DFT results

- BaCa2IrO5 (Immm, orthorhombic): r2SCAN meta-GGA ε1 at 633 nm 3.5, imaginary part of the dielectric function at 633 nm 0.15